polar orthorhombic HfO2 (space group 29) with cation-site Gd at 6.25% and compensating O vacancies on 1.56% of the O sublattice, biaxially strained (-2%) (001) film, single Hf30Gd2O63 SQS, coherent polarization reversal through the tetragonal structure by r2SCAN+rVV10 (remark: not checked against measurements) -> transition-state energy for polarization switching, relative to the initial polar state 65.1 meV per formula unit, total energy change on polarization reversal with the dopant configuration frozen 27.7 meV per formula unit, spontaneous polarisation along c, taken as half the switched charge 54.4 μC/cm2
wurtzite GaN with 8.33% Ca and 8.33% Ti on the cation sublattice, film orientation (0001), biaxial strain +2%, one Ga40Ca4Ti4N48 SQS, switching path: uniform, via layered hexagonal by GGA-PBEsol (remark: not checked against measurements) -> transition-state energy for polarization switching, relative to the initial polar state 334.8 meV per formula unit, total energy change on polarization reversal with the dopant configuration frozen 8.5 meV per formula unit, spontaneous polarisation along c, taken as half the switched charge 119.6 μC/cm2
polar o-HfO2 co-doped on the cation sublattice with La (9.38%) and V (9.38%), zero pressure, single Hf26La3V3O64 SQS realization, uniform (no nucleation or domain walls) switching via Pbcm with through-plane O displacement past the cations by GGA-PBEsol (remark: not checked against measurements; the polar phase is strongly distorted) -> transition-state energy for polarization switching, relative to the initial polar state 123.2 meV per formula unit, total energy change on polarization reversal with the dopant configuration frozen 18.8 meV per formula unit, spontaneous polarisation along c, taken as half the switched charge 83.1 μC/cm2
polar orthorhombic HfO2 (space group 29) with cation-site La at 6.25% and compensating O vacancies on 1.56% of the O sublattice, biaxially strained (+1%) (111) film, single Hf30La2O63 SQS, coherent polarization reversal through the tetragonal structure by DFT-LDA (remark: not checked against measurements) -> transition-state energy for polarization switching, relative to the initial polar state 70.0 meV per formula unit, total energy change on polarization reversal with the dopant configuration frozen 39.6 meV per formula unit, spontaneous polarisation along c, taken as half the switched charge 48.5 μC/cm2
wurtzite AlN with 8.33% Ca and 8.33% Hf on the cation sublattice, (0001) film, in-plane biaxial strain 0%, a single quasi-random Al40Ca4Hf4N48 configuration, best (lowest) unconstrained path found for reversing P in 48 f.u. by r²SCAN (remark: not checked against measurements) -> transition-state energy for polarization switching, relative to the initial polar state 70.9 meV per formula unit
wurtzite GaN with 12.5% Be and 12.5% Ti on the cation sublattice, fully relaxed, one Ga36Be6Ti6N48 SQS, lowest unconstrained polarization switching pathway found for 48 f.u. by DFT-LDA (remark: not checked against measurements) -> transition-state energy for polarization switching, relative to the initial polar state 92.4 meV per formula unit
polar orthorhombic HfO2 (space group 29) with cation-site Tb at 12.5% and compensating O vacancies on 3.12% of the O sublattice, unstressed, a single quasi-random Hf28Tb4O62 supercell, uniform P reversal in which polar and spacer layers trade places by GGA-PBEsol (remark: not checked against measurements) -> transition-state energy for polarization switching, relative to the initial polar state 47.3 meV per formula unit, total energy change on polarization reversal with the dopant configuration frozen 42.7 meV per formula unit, spontaneous polarisation along c, taken as half the switched charge 42.4 μC/cm2
polar o-HfO2 co-doped on the cation sublattice with La (6.25%) and Nb (6.25%), biaxially strained (0%) (001) film, single Hf28La2Nb2O64 SQS, coherent polarization reversal through the tetragonal structure by DFT-LDA (remark: not checked against measurements) -> transition-state energy for polarization switching, relative to the initial polar state 51.2 meV per formula unit, total energy change on polarization reversal with the dopant configuration frozen -5.8 meV per formula unit, spontaneous polarisation along c, taken as half the switched charge 54.4 μC/cm2
polar o-ZrO2 co-doped on the cation sublattice with Mg (3.12%) and W (3.12%), fully relaxed, one Zr30MgWO64 SQS, lowest unconstrained polarization switching pathway found for 32 f.u. by HSE06 on r2SCAN+rVV10 geometries (remark: not checked against measurements) -> transition-state energy for polarization switching, relative to the initial polar state 17.8 meV per formula unit
wurtzite GaN with 12.5% Li and 25% Ti on the cation sublattice, cell relaxed to zero stress, single Ga30Ti12Li6N48 SQS, all units switched together via the layered hexagonal phase by GGA-PBEsol (remark: not checked against measurements) -> transition-state energy for polarization switching, relative to the initial polar state 154.9 meV per formula unit, total energy change on polarization reversal with the dopant configuration frozen -4.4 meV per formula unit, spontaneous polarisation along c, taken as half the switched charge 122.0 μC/cm2
wurtzite ZnO with Na on 4.17% of the cation sites and Ga on 4.17% of the cation sites, stress-free, one quasi-random Zn44Na2Ga2O48 cell, uniform polarization reversal through the layered hexagonal structure by r2SCAN+rVV10 (remark: not checked against measurements) -> transition-state energy for polarization switching, relative to the initial polar state 94.7 meV per formula unit, total energy change on polarization reversal with the dopant configuration frozen 1.8 meV per formula unit, spontaneous polarisation along c, taken as half the switched charge 84.7 μC/cm2
wurtzite GaN with 4.17% Li and 8.33% Hf on the cation sublattice, fully relaxed, one Ga42Hf4Li2N48 SQS, lowest unconstrained polarization switching pathway found for 48 f.u. by DFT-LDA (remark: not checked against measurements) -> transition-state energy for polarization switching, relative to the initial polar state 96.2 meV per formula unit
polar orthorhombic Hf0.5Zr0.5O2 (space group Pca2₁), film orientation (101), biaxial strain +3%, one Hf16Zr16O64 SQS, switching path: uniform, via Pbcm, oxygen through the cation planes by HSE06 on r2SCAN+rVV10 geometries (remark: not checked against measurements) -> transition-state energy for polarization switching, relative to the initial polar state 226.1 meV per formula unit
polar o-Hf0.5Zr0.5O2 co-doped on the cation sublattice with Ca (3.12%) and W (3.12%), zero pressure, single Hf15Zr15CaWO64 SQS realization, uniform (no nucleation or domain walls) switching via Pbcm with through-plane O displacement past the cations by GGA-PBEsol (remark: not checked against measurements) -> transition-state energy for polarization switching, relative to the initial polar state 148.3 meV per formula unit, total energy change on polarization reversal with the dopant configuration frozen 1.4 meV per formula unit, spontaneous polarisation along c, taken as half the switched charge 67.7 μC/cm2
polar o-ZrO2 co-doped on the cation sublattice with Ca (6.25%) and Ta (12.5%), zero pressure, single Zr26Ta4Ca2O64 SQS realization, uniform (no nucleation or domain walls) switching via Pbcm with through-plane O displacement past the cations by HSE06 on r2SCAN+rVV10 geometries (remark: not checked against measurements) -> transition-state energy for polarization switching, relative to the initial polar state 159.1 meV per formula unit
wurtzite Zn0.67Mg0.33O with 2.08% of the anions replaced by S, fully relaxed, one Zn32Mg16O47S SQS, lowest unconstrained polarization switching pathway found for 48 f.u. by r²SCAN (remark: not checked against measurements; its saddle is one of uniform reversal) -> transition-state energy for polarization switching, relative to the initial polar state 70.4 meV per formula unit
wurtzite ZnO with 4.17% Li and 4.17% B on the cation sublattice, cell relaxed to zero stress, single Zn44Li2B2O48 SQS, all units switched together via the layered hexagonal phase by GGA-PBEsol (remark: not checked against measurements) -> transition-state energy for polarization switching, relative to the initial polar state 132.5 meV per formula unit, total energy change on polarization reversal with the dopant configuration frozen -1.8 meV per formula unit, spontaneous polarisation along c, taken as half the switched charge 88.0 μC/cm2
polar orthorhombic HfO2 (space group 29) with cation-site Ca at 6.25% and compensating O vacancies on 3.12% of the O sublattice, (111) film, in-plane biaxial strain 0%, a single quasi-random Hf30Ca2O62 configuration, best (lowest) unconstrained path found for reversing P in 32 f.u. by r2SCAN+rVV10 (remark: not checked against measurements) -> transition-state energy for polarization switching, relative to the initial polar state 28.0 meV per formula unit
wurtzite AlN with 8.33% Zn and 8.33% Hf on the cation sublattice, film orientation (0001), biaxial strain +2%, one Al40Zn4Hf4N48 SQS, switching path: uniform, via layered hexagonal by GGA-PBEsol (remark: not checked against measurements) -> transition-state energy for polarization switching, relative to the initial polar state 197.7 meV per formula unit, total energy change on polarization reversal with the dopant configuration frozen -0.7 meV per formula unit, spontaneous polarisation along c, taken as half the switched charge 113.6 μC/cm2
polar o-ZrO2 co-doped on the cation sublattice with Sc (6.25%) and V (6.25%), unstressed, a single quasi-random Zr28Sc2V2O64 supercell, uniform P reversal in which polar and spacer layers trade places by GGA-PBEsol (remark: not checked against measurements) -> transition-state energy for polarization switching, relative to the initial polar state 16.7 meV per formula unit, total energy change on polarization reversal with the dopant configuration frozen -3.5 meV per formula unit, spontaneous polarisation along c, taken as half the switched charge 44.4 μC/cm2
polar orthorhombic Hf0.5Zr0.5O2 (space group 29) with cation-site Er at 6.25% and compensating O vacancies on 1.56% of the O sublattice, film orientation (001), biaxial strain 0%, one Hf15Zr15Er2O63 SQS, switching path: uniform, via Pbcm, oxygen through the cation planes by r²SCAN (remark: not checked against measurements) -> transition-state energy for polarization switching, relative to the initial polar state 162.2 meV per formula unit, total energy change on polarization reversal with the dopant configuration frozen 3.4 meV per formula unit, spontaneous polarisation along c, taken as half the switched charge 67.7 μC/cm2
Ce-substituted Pca2₁ HfO2, 12.5% of cation sites, (001) film, in-plane biaxial strain 0%, a single quasi-random Hf28Ce4O64 configuration, best (lowest) unconstrained path found for reversing P in 32 f.u. by r2SCAN+rVV10 (remark: not checked against measurements) -> transition-state energy for polarization switching, relative to the initial polar state 43.1 meV per formula unit
polar orthorhombic ZrO2 (space group 29) with cation-site Er at 6.25% and compensating O vacancies on 1.56% of the O sublattice, film orientation (001), biaxial strain +2%, one Zr30Er2O63 SQS, switching path: uniform, via Pbcm, oxygen through the cation planes by DFT-LDA (remark: not checked against measurements) -> transition-state energy for polarization switching, relative to the initial polar state 130.9 meV per formula unit, total energy change on polarization reversal with the dopant configuration frozen 2.5 meV per formula unit, spontaneous polarisation along c, taken as half the switched charge 67.0 μC/cm2
polar o-HfO2 co-doped on the cation sublattice with Sr (3.12%) and W (3.12%), zero pressure, single Hf30SrWO64 SQS realization, uniform (no nucleation or domain walls) switching via Pbcm with through-plane O displacement past the cations by r²SCAN (remark: not checked against measurements) -> transition-state energy for polarization switching, relative to the initial polar state 171.1 meV per formula unit, total energy change on polarization reversal with the dopant configuration frozen 1.5 meV per formula unit, spontaneous polarisation along c, taken as half the switched charge 70.0 μC/cm2